Task: estimate the DFT-LDA result for orthorhombic Au<sub>2</sub>Cu<sub>3</sub>NiIn<sub>2</sub> (Amm2) (remark: doubtful: it includes the strain energy of another functional's geometry).
Answer: formation energy per atom 0.00 eV/atom

Q: What does HSE give for Ni4InSn2Sb (Pmm2)?
A: The density of states within about 0.2 eV of the Fermi energy is 0.370 states/eV per atom.

Task: estimate the r²SCAN result for cubic NbNi<sub>2</sub>Si (Fm-3m).
Answer: average volume per atom 12.6 A^3/atom

Q: What does CHGNet 0.3.0 (machine-learned potential) give for monoclinic ordered Ge<sub>0.75</sub>Si<sub>0.25</sub> (P2<sub>1</sub>/m) ((001) in-plane biaxial strain of +2%) (remark: without LO-TO splitting)?
A: The top zone-centre optical mode is 362 cm⁻¹.

Q: What does PET-OMat-S (machine-learned potential) give for Li3AuI4 (Amm2)?
A: The average volume per atom is 33.6 A^3/atom.

Q: What does PET-MAD-S 1.6 (machine-learned potential) give for TcPt3O6 (Cmmm) (remark: doubtful: it relaxed to a cell whose proportions differ from the given one's by over 8%)?
A: The average volume per atom is 11.3 A^3/atom.

Q: What does DD-r2SCANH give for Sr2Sc2O5 (P4/mmm) (-0.75% biaxial strain in the (100) plane)?
A: The calculated energy gap is 4.53 eV.

Task: estimate the EV93 result for CO2 (P42/mnm) (started as P41212).
Answer: calculated energy gap 6.93 eV

Task: estimate the GGA-PBEsol result for cubic CaMgCo<sub>4</sub> (F-43m) (+1.5% [001] uniaxial strain, lateral dimensions fixed).
Answer: average nearest-neighbor distance 2.579 Å, minimum first-shell distance around Mg 2.873 Å and d<sub>max</sub> from Mg to its first coordination shell 3.016 Å

Task: estimate the DD-r2SCANH result for thiourea (CH<sub>4</sub>N<sub>2</sub>S) phase VI (at a pressure of 3 GPa).
Answer: calculated energy gap 5.33 eV

Task: estimate the N12 result for Ge3SSe2Te3 (P3m1) (remark: doubtful: it includes the strain energy of another functional's geometry).
Answer: formation energy per atom -0.01 eV/atom

Q: What does HSE give for orthorhombic Sc<sub>4</sub>In<sub>3</sub>Se (Cmmm) (remark: doubtful: it includes the strain energy of another functional's geometry)?
A: The formation energy per atom is -0.63 eV/atom.

Q: What does GGA-PBEsol give for CuNi₄Nd (Cmmm) (-0.75% biaxial strain in the (001) plane) (remark: doubtful: the run may have ended in a false, metastable or unconverged electronic or spin state)?
A: The density of states within about 0.2 eV of the Fermi energy is 2.324 states/eV per atom, the DOS spin polarization near E<sub>F</sub> is 76.04 % and the elastic strain energy is 0.172 meV/atom.

Q: What does HSE06+D3(BJ) give for trigonal Hf<sub>3</sub>ZrS<sub>5</sub>Te<sub>3</sub> (P3m1) (+2.4% equibiaxial strain in (0001), other strain components zero)?
A: The calculated energy gap is 0.39 eV.

Q: What does MEAM (force field) give for rhombohedral Mn<sub>2</sub>Ni<sub>3</sub> (R-3m) ((10-10) in-plane biaxial strain of -3.6%)?
A: The elastic strain energy is 27.07 meV/atom and the ⟨σ<sub>∥</sub>⟩ (tension positive) is -10.97 GPa.

Q: What does rev-vdW-DF2 give for monoclinic MoTlOCl<sub>4</sub> (C2)?
A: The average volume per atom is 23.7 A^3/atom.